| crystal | method | remark | bulk work of separation W_sep for the same planes as the GB [J m-2] |
|---|---|---|---|
| symmetric [1-100] tilt GB on the (11-25) plane in hcp Zr | r2SCAN meta-GGA | not checked against measurements | 3.89 |
| Σ5 (001) twist grain boundary in CsCl-type IrAl | r2SCAN meta-GGA | not checked against measurements | 6.39 |